DFT results

DFT-r2SCAN run on ZrCuAs2 (space group I4/mmm) finished: unscreened plasma energy of free electrons = 4.66 eV, least unscreened plasma energy over polarisations = 2.81 eV, lowest plasmon = 18.43 eV, sunlight absorbed by an opaque piece = 41 %, daylight through a 10 nm film = 23 %, width of hyperbolic range = 0.00 eV
r2SCAN+rVV10 run on UTe4Br5 (space group No. 2) finished: mean Bader basin volume (U) = 19.8 Å³, mean Bader basin volume (Te) = 37.1 Å³, mean Bader basin volume (Br) = 36.4 Å³